DFT results

- Ba2SrAu2 [P4/mbm]: r2SCAN meta-GGA mean Bader basin volume (Ba) 31.3 Å³, mean Bader basin volume (Sr) 33.0 Å³, mean Bader basin volume (Au) 42.2 Å³
- YCu2ScO4 [P-3m1]: r2SCAN meta-GGA hole mass (in the ab plane) 2.4 m_e, hole mass (along c) 19 m_e